Computed values

Compound, System, Theory, Remark, XPS chemical shift ΔEb of the Ga 2p level relative to its mean in the defect-free film [eV]
amorphous InGaZnO4, "Ga atom (neighbours O at 1.82, 1.84, 1.88, 2.01 and 2.28 Å; nearest metal Zn at 2.87 Å), defect-free, quenched sample 2", LAK ΔSCF on r2SCAN geometries, not checked against measurements; a learned potential made the glass, 0.11